{"formula": "CsCl-type LaZn", "xc": "PBE", "density ρ [g cm⁻³]": 6.367, "avg. NN distance r_NN [Å]": 3.259, "unit cell dimension a [Å]": 3.763, "avg. NN distance at the La site (8 neighbors) [Å]": 3.259, "observed": "a = 3.76 Å (B2)"}